Crystal & Space group & Method & Theoretical VBM–CBM gap [eV] \\
\hline
Ta2AsPO10 & P-4m2 & HSE12 & 5.69 \\